First-principles data

r²SCAN+rVV10 gives a surface Rh atom (bonded to 9 Rh, and to 2 C of the adsorbate; 0.2 Å above the adsorbate-free surface's top heavy atom) beside the adsorbed product of the step Cu(acac)2 → Cu(acac)* + acac* on bare Rh(111) slab (coverage 1.01 per nm²) (remark: the product may have lower forms) a shortest bond length Rh-Rh of 2.69 Å, a longest bond length Rh-Rh of 2.79 Å, a shortest bond length Rh-C (to the adsorbate) of 2.15 Å and a longest bond length Rh-C (to the adsorbate) of 2.33 Å.